MACE-MPA-0 (machine-learned potential) gives YSc2In3Se6 (C2/m) an enthalpy of formation of -1.23 eV per atom.
r2SCAN+rVV10 gives monoclinic CrBiO4 (C2/c, No. 15) an enthalpy of formation of -1.74 eV per atom.
HSE06 predicts that cubic TiNiCuAl (F-43m, No. 216) has an enthalpy of formation of -0.49 eV per atom.
r2SCAN+D4 predicts that CsSbTe2 (R3m) has an enthalpy of formation of -0.60 eV per atom.
PET-OMAD-S (machine-learned potential) gives CaAuSb (P63mc) an enthalpy of formation of -0.83 eV per atom.
HSE06 gives tetragonal Zn2GeO4 (I-42m, No. 121) an enthalpy of formation of -1.62 eV per atom.
HSE06 gives tetragonal NiCuS2 (P-4m2, No. 115) (remark: doubtful: it includes the strain energy of another functional's geometry) an enthalpy of formation of -0.04 eV per atom.
r2SCAN gives orthorhombic Sc2SnP (Cmcm, No. 63) an enthalpy of formation of -1.14 eV per atom.